{"compound": "thermal ALD of Ir on Ir(111) using Ir(acac)(CO)2 and H2O2", "system": "doses: 10 Pa for 2 s then 100 Pa for 10 s, with 5 s purges, acac: acetylacetonate", "method": "a mean-field microkinetic model on rev-vdW-DF2 (worse than guessing on published processes)", "remark": "this model missed its lab check; the model has no sink for the precursor's carbon, so any that stays limits growth; no growth of Ir, with solid C favoured; that may be false, as this functional puts deposition too far uphill", "net Ir atom uptake per ALD cycle at 100 °C [atoms/nm²]": 0.00}
{"compound": "interstitial H near the interface of nitrided SiO2 on 4H-SiC(11-20)", "system": "5.5 Å into the amorphous SiO2 from interface 1, bonded to 1 O at charge +1, bonded to 1 Si at charge -1, Fermi level at the VBM of 4H-SiC, against H2 molecules", "method": "r2SCAN", "remark": "one site in one model; not checked against measurements", "E^f (q = 0) [eV]": 2.25}
{"compound": "uncovered Mo(110) compared with hydroxyl-covered monoclinic ZrO2(-111), bridging OH density 4.5 nm⁻²", "system": "initial uptake of MoO2Cl2 after the inhibitor acetylacetone (enol) (100 Pa; a full layer wherever it stays), precursor supplied at 10 Pa", "method": "transition-state theory on r2SCAN+rVV10 (no better than guessing on published processes)", "remark": "this method missed its lab check on sticking probabilities; first steps on ideal surfaces, not a film's selectivity; the limits are for a further step that takes 1 s or no time; this approach missed its lab check on selectivity; uptake on Mo(110) is rough; uptake on ZrO2 may be too low", "lower limit of the common logarithm of the Mo(110)-to-ZrO2 uptake-rate ratio at 550 °C": 2.0, "upper bound of log_10(r_Mo(110)/r_ZrO2), r = uptake rate, at 550 °C": 4.5}
{"compound": "hydroxylated monoclinic HfO2(001), with 7.6 bridging OH per nm²", "system": "reaction O-H* + ZrCl4 → O-ZrCl3* + HCl (first ligand exchange), simulation cell of area 1.06 nm²", "method": "r2SCAN+rVV10", "newly formed Zr–O bond distance in the final state [Å]": 1.98}
{"compound": "non-crystalline InGaZnO4", "system": "O atom (neighbours Ga at 2.00 Å (which has 6 O), In at 2.17 Å (4 O), In at 2.21 Å (5 O), Ga at 2.23 Å (4 O); 2.57 Å from the defect) at an O vacancy holding one H (charge +1; as H on metal; the missing O was bonded to 2 In and 1 Ga; nearest metals Ga at 1.9 Å, In at 2.1 Å, In at 2.7 Å, In at 3.5 Å and In at 3.6 Å)", "method": "HSE06 on r2SCAN geometries", "remark": "such values missed their lab check; a learned potential made the glass", "C_Q (e²qQ/h) of ¹⁷O [MHz]": 3.81, "EFG asymmetry parameter η": 0.40}
{"compound": "grain-boundary diffusion of Cu along the (10-12)[1-210] symmetric tilt boundary of hcp Ru", "method": "r2SCAN", "remark": "this method missed its lab check", "energy penalty for substitutional occupancy by Cu relative to its most stable state there [eV]": 0.00, "relative stability of the Cu_Ru–V_Ru pair (energy above the most stable Cu state there) [eV]": 1.36, "energy of the Cu interstitial/interstitialcy relative to the lowest-energy Cu configuration there [eV]": 3.37}
{"compound": "the reactant complex of the gas-phase silylation AlF3 + SiH2Cl2 → Al(SiHCl2)F2 + HF", "system": "singlet", "method": "PBE0-D3(BJ)//ωB97X-D3(BJ)", "remark": "not checked against measurements", "enthalpy change from the free reactants at 298 K [kJ mol⁻¹]": -58.6}
{"compound": "bare CoSi2(111) slab whose topmost trilayer is Si–Co–Si", "system": "C atom (bonded to 2 H, N and C; one of 4 alike) of intact adsorbed SiH2(NEt2)2, surface coverage 0.91 nm⁻²", "method": "PBEsol ΔSCF on r2SCAN+rVV10 geometries", "remark": "its lab check passed, but had no case like this; partly dissociated, with a bond stretched by over 18%; at best metastable, as a reacted form is lower", "BE(C 1s) relative to the Fermi edge with single-line experimental calibration [eV]": 285.39}
{"compound": "gas-phase electron-impact dissociative ionization BFCl + e⁻ → Cl⁺ + BF + 2e⁻", "method": "r2SCAN-D4//ωB97X-D3(BJ)", "remark": "not checked against measurements", "thermochemical threshold at 0 K [eV]": 16.33}
{"compound": "aqueous cleavage of the Sn-O bond of Sn(OH)3-OZn(OH)(H2O)2 (a cluster model of an oxide of In, Ga, Zn or Sn, such as IGZO or ITO) by HCl", "system": "3 additional explicit water molecules, 1 M preassociated etchant, incoming ligand binds to the metal first", "method": "PBE0-D3(BJ)/SMD//B3LYP-D4", "remark": "this method missed its lab check; the change with temperature is unreliable; the metal has fewer neighbors than in many solids, so may react far more easily than its film; the metal may hold too few waters; ωB97M-V's barriers on metals are below measured ones; forms with a further bridge, which can be much lower, were left out", "log10(k_Eyring/s⁻¹) per bond at 80 °C with 1 mol/L pre-associated etchant": 4.1}
{"compound": "α-quartz SiO2", "space_group": "P3_221, no. 154", "system": "vacancy on the Si sublattice (VSi), spin-polarized, total moment 0 μB at charge state 0 and 1 μB at charge state -1, not the lowest-energy structure but a metastable one at charge state 0", "method": "HSE06", "remark": "may be a broken-symmetry spin state; one charge is never the lowest (negative U); such energies were too low in their lab check", "vertical emission energy for radiative capture of an electron by the defect in charge state 0 [eV]": 2.97, "vertical photoionization energy for electron emission from charge state -1 [eV]": 6.44, "vertical photoluminescence energy for hole capture at charge -1 [eV]": 1.39, "vertical valence-band-to-defect transition energy, initial charge 0 [eV]": 4.85}
{"compound": "an isolated pair of neutral He and Sb atoms", "system": "lowest electronic state found, relative to the separate atoms", "method": "scalar-relativistic CCSD(T)", "remark": "not checked against measurements", "two-body interaction energy at 2.4 Å separation [eV]": 0.479, "two-body interaction energy at 2.6 Å separation [eV]": 0.267, "two-body interaction energy at 2.8 Å separation [eV]": 0.145, "two-body interaction energy at 3 Å separation [eV]": 0.076, "two-body interaction energy at 3.25 Å separation [eV]": 0.032}
{"compound": "gaseous ZnEt(NHtBu)", "system": "name: (tert-butylamido)(ethyl)zinc", "method": "ωB97M-V without VV10//ωB97X-D3(BJ)", "permanent dipole moment (PDM) [D]": 0.14}
{"compound": "α-AlF3(11-20)", "system": "ligand transfer F* + TiCl4 → Cl* + TiFCl3, which hands Cl to a top Al atom (originally bonded to 5 F), 1.39 nm² cell", "method": "HSE06-D3(BJ)//r2SCAN+rVV10", "remark": "r2SCAN+rVV10 missed its lab check on barriers; a higher saddle may lie on the way; a ligand has nearly transferred in the adsorbed state; a lower path may exist", "reaction barrier with respect to the adsorbed reactant [eV]": 0.48}
{"compound": "the reaction TiCpCl2* → TiCl2* + (Cp)* on N/Ti-terminated TiN(100)", "method": "rev-vdW-DF2", "remark": "DFT didn't follow the whole path", "length of the breaking Ti-C bond in the transition state [Å]": 3.11, "TS imaginary mode frequency with a frozen slab (absolute value) [cm^-1]": 108, "q_Bader(ads) at the TS [e]": -0.62, "change in forward activation energy on including zero-point energy [eV]": -0.08}
{"compound": "a-InGaO (In:Ga = 1:5)", "system": "metal with a share of the trapped electrons at interstitial H (charge -1; with two electrons trapped on metals)", "method": "HSE06 ΔSCF on r2SCAN geometries", "remark": "not checked against measurements; a learned potential made the glass; some sites include a lasting rearrangement of the glass; most sites are probably less stable than at charge +1", "Ga 2p XPS BE shift variability between sites where the probed atom is Ga (1 SD, n = 5) [eV]": 0.15, "In 3d XPS BE shift variability between sites where the probed atom is In (1 SD, n = 8) [eV]": 0.17}
{"compound": "gas-phase IrCl(CO)3 + Al(CH3)3 ligand-exchange product complex before dissociation into Ir(CH3)(CO)3 and Al(CH3)2Cl", "system": "S = 0", "method": "ωB97M-V//ωB97X-D3(BJ)", "remark": "not checked against measurements", "enthalpy change from the free reactants at 298 K [kJ mol⁻¹]": -123.2}
{"compound": "surface reaction WBr5* + Zn* ⟶ WBr4* + ZnBr* on the W(110) slab", "method": "harmonic transition-state theory on rev-vdW-DF2", "remark": "this method missed its lab check on barriers; only an estimate, as no saddle converged", "log10 of the forward rate constant in s⁻¹ at 200 °C, per site at unit coverages": 9.5, "log10 of the forward rate constant in s⁻¹ at 300 °C, per site at unit coverages": 10.1, "log10 of the forward rate constant in s⁻¹ at 400 °C, per site at unit coverages": 10.4, "300 °C reverse rate constant per site at unit coverages, log10(k/s⁻¹)": 4.4}
{"compound": "the aqueous oxidation of the Si-Si bond of SiH(OSiH3)2-SiH3 (a cluster model of silicon's native oxide) by HO2⁻", "system": "3 further explicit waters, etchant at 1 mol/L, multistep oxidation", "method": "r2SCAN-D4/SMD//B3LYP-D4", "remark": "this method missed its lab check", "ΔG‡(25 °C, largest rise from reactants or any earlier minimum) [kJ mol⁻¹]": 27.5, "log10(k_Eyring/s⁻¹) per bond at 25 °C with 1 mol/L etchant": 8.0}
{"compound": "Pca2_1 HfO2 with 12.5 cat.% Y clustered on adjacent cation sites and compensating V_O on 3.12% of O sites", "system": "zero stress, Hf28Y4O62 supercell, single domain, axis 1 ∥ long axis, axis 3 ∥ P (fluorite reference)", "method": "HSE06", "remark": "not checked against measurements; functionals disagree widely", "piezoelectric coefficient e33 [C/m2]": 0.31}
{"compound": "the reaction Ni(tmeda)(C2H5)Cl* → Ni(tmeda)(C2H4)Cl* + H* on Al/Ni-terminated NiAl(110)", "system": "tmeda: tetramethylethylenediamine", "method": "rev-vdW-DF2", "remark": "this method puts whole depositions too far uphill; a bond is so stretched that an adsorbate may be little more than its pieces", "reaction energy at infinite separation of the adsorbed species [eV]": -0.36}
{"compound": "O atom loss from gaseous NbO2(OH) to form NbO(OH)", "method": "CCSD(T)//ωB97X-D3(BJ)", "remark": "not checked against measurements; some of this molecule's thresholds have a large triples correction", "bond dissociation energy at 0 K [eV]": 6.89}
{"compound": "gas-phase dissociative electron attachment e⁻ + MoO2(OEt) → MoO2⁻ + OEt", "method": "B2GP-PLYP-D3(BJ)//ωB97X-D3(BJ)", "remark": "not checked against measurements; a structure keeps a stray imaginary mode", "thermochemical threshold at 0 K [eV]": 2.71}
{"compound": "F_O defect in a-In-Zn-O (In/Zn = 1/5)", "system": "O site whose first shell was Zn at 1.93, 1.99, 2.04 and 2.07 Å, electron chemical potential at the CBM, atomic chemical potentials set by ½F2 and ½O2", "method": "r2SCAN", "remark": "a learned potential made the glass; not checked against measurements; one site in one model; in a larger cell the conduction band may take its electrons", "defect formation energy E^f[X^q] for q = -1 [eV]": 1.01}